DFT results

According to r2SCAN molecular dynamics, the recoil ejection of SiO from the surface of initially bare β-Si3N4(10-10), then modified (2 N replaced by 3 O: 3.0 per nm²) (kick along the outward normal to the group SiO as a whole with ligands that it shared with its neighbours, which has 1 Si-N, 2 Si-O and 1 O-Si bonds to the surface and whose Si lies 1.04 Å below the highest atom, 1.32 nm² cell at 0 K, one trajectory after a recoil of 20.83 eV) has a force on SiO at 83.52 fs (positive back toward the surface) of 1.13 eV/Å and a force on SiO at 108.26 fs (positive back toward the surface) of 0.37 eV/Å.